rock-salt ScN (Fm-3m), (110) surface, 16.0 Å film by CHGNet 0.3.0 (machine-learned potential) => E_surf 1.51 J/m2
Sc5AlN6 (P2/m, no. 10), Mg-on-Sc substitution (Mg_Sc) (site 3 of 3), 10% Mg by DFT-PBEsol => lattice parameter a 5.408 Å, cell parameter along the b axis 3.112 Å, lattice parameter c 7.630 Å, average nearest-neighbor distance at the 6-coordinate dopant site 2.266 Å, change in cell volume per atom -0.439 %
SnGeO4 (Cmmm), neutral Sn-on-Ge antisite, 24-atom cell by DFT-PBEsol => mean radial displacement of the defect's first coordination shell (positive outward) 0.108 Å, displacement d_max of the most displaced host atom 0.129 Å
InGa2Sb3 (P3m1, no. 156), neutral missing Sb atom (v_Sb) (next to 3 Ga and 1 In), 24-atom cell by DFT-PBE => mean radial displacement of the defect's first coordination shell (positive outward) -0.248 Å, displacement d_max of the most displaced host atom 1.192 Å